First-principles data

- magnesium mercury zinc sulfide (Mg2HgZnS4) (No. 156): PBEsol ΔHf -0.93 eV/atom